Computed values

Compound  Space group  Case  Method  Remark  Result
BaSnS3  Pnma  -  HSE06  -  optical permittivity ε_opt 6.48; index of refraction (n) 2.54; birefringence 0.191; sub-bandgap reflectance 0.190; electronic part of the polarisability (α_el) 18.8 Å³ per formula unit
double perovskite La₂CoFeO₆  R3̄  300 K  r2SCAN+U  -  κ_L along a 3.1 W/(m K); lattice thermal conductivity along the b axis 3.1 W/(m K); c-axis lattice thermal conductivity 3.6 W/(m K)
CaSn(H2PO2)6  R-3  -  r2SCAN+rVV10  -  rms vibrational amplitude of calcium in the c direction at 298 K 0.109 Å; root-mean-square displacement of calcium perpendicular to the c axis at 298 K 0.153 Å; rms vibrational amplitude of tin in the c direction at 298 K 0.099 Å; root-mean-square displacement of tin perpendicular to the c axis at 298 K 0.125 Å; rms vibrational amplitude of hydrogen in the c direction at 298 K 0.228 Å; root-mean-square displacement of hydrogen perpendicular to the c axis at 298 K 0.226 Å
double perovskite NaCa₂IO₆  -  holes in the valence band  r2SCAN + spin-orbit coupling  The holes are so heavy that they may hop rather than move in bands, which the calculation assumes  Seebeck coefficient (1e+18 cm⁻³ doping, 300 K) 836 μV/K; Seebeck coefficient (1e+19 cm⁻³ doping, 300 K) 638 μV/K; Seebeck coefficient (1e+20 cm⁻³ doping, 300 K) 439 μV/K; Seebeck coefficient (1e+21 cm⁻³ doping, 300 K) 238 μV/K